Calculated properties

compound	space group	theory	remark	result
SrNiF6	R-3	r2SCAN	-	single-crystal elastic constant C11 53.37 GPa; single-crystal elastic constant C12 22.10 GPa; single-crystal elastic constant C13 20.25 GPa; single-crystal elastic constant C33 62.97 GPa; single-crystal elastic constant C44 22.06 GPa
Na2TiFCl4	P4/mmm	SevenNet-l3i5 (machine-learned potential)	-	single-crystal elastic constant C11 42.97 GPa; single-crystal elastic constant C12 5.83 GPa; single-crystal elastic constant C13 6.31 GPa; single-crystal elastic constant C33 109.6 GPa; single-crystal elastic constant C44 -3.76 GPa
CdZn3GeO6	R3m	SevenNet-l3i5 (machine-learned potential)	-	single-crystal elastic constant C11 -1.13 GPa; single-crystal elastic constant C12 273.6 GPa; single-crystal elastic constant C13 110.6 GPa; single-crystal elastic constant C33 232.7 GPa; single-crystal elastic constant C44 25.53 GPa
YFe2CoC	P4/mmm	r2SCAN	doubtful: the cell is unstable against strain in DFT	single-crystal elastic constant C11 103.1 GPa; single-crystal elastic constant C12 232.2 GPa; single-crystal elastic constant C13 93.92 GPa; single-crystal elastic constant C33 205.4 GPa; single-crystal elastic constant C44 -113.1 GPa
LaPb	Pm-3m	HSE06	doubtful: the cell is unstable against strain in DFT	single-crystal elastic constant C11 -34.14 GPa; single-crystal elastic constant C12 90.87 GPa; single-crystal elastic constant C44 -32.75 GPa
ZnLa2MnO6	R-3	PBEsol	-	single-crystal elastic constant C11 246.3 GPa; single-crystal elastic constant C12 162.5 GPa; single-crystal elastic constant C13 117.4 GPa; single-crystal elastic constant C33 283.6 GPa; single-crystal elastic constant C44 33.49 GPa; largest on-site spin moment 2.487 μB
Cs2CuRhF6	Fm-3m	PET-MAD-S 1.6 (machine-learned potential)	-	single-crystal elastic constant C11 37.86 GPa; single-crystal elastic constant C12 71.08 GPa; single-crystal elastic constant C44 31.20 GPa
Cd2Pb	Fm-3m	PET-OMat-S (machine-learned potential)	-	single-crystal elastic constant C11 8.41 GPa; single-crystal elastic constant C12 31.77 GPa; single-crystal elastic constant C44 -23.07 GPa